Calculated properties

r2SCAN meta-GGA run on Ag3Au3Sn2 (space group R3m) (remark: doubtful: it includes the strain energy of another functional's geometry) finished: ΔH_f = 0.04 eV atom⁻¹
optB86b-vdW+U run on VOBr, sheet, +1% biaxial strain in its plane (remark: doubtful: the run may have ended in a false, metastable or unconverged electronic or spin state) finished: calculated band gap = 0.00 eV